Calculated properties

gaseous Te(tBu), name: (tert-butyl)tellurium; binary-encounter-Bethe (BEB) theory on G0W0 levels//ωB97X-D3(BJ) (remark: not checked against measurements); total electron ionization cross section at 8 eV: 0.0513 Å²; total electron ionization cross section at 10 eV: 0.914 Å²; total electron ionization cross section at 12 eV: 2.14 Å²; total electron ionization cross section at 15 eV: 4.30 Å²; total electron ionization cross section at 20 eV: 8.35 Å²; total electron ionization cross section at 30 eV: 13.7 Å²
gaseous CoH(CO)3, name: tricarbonylhydridocobalt; binary-encounter-Bethe (BEB) theory on G0W0 levels//ωB97X-D3(BJ) (remark: not checked against measurements); total electron ionization cross section at 8 eV: 0.0234 Å²; total electron ionization cross section at 10 eV: 0.349 Å²; total electron ionization cross section at 12 eV: 0.856 Å²; total electron ionization cross section at 15 eV: 1.65 Å²; total electron ionization cross section at 20 eV: 3.76 Å²; total electron ionization cross section at 30 eV: 7.75 Å²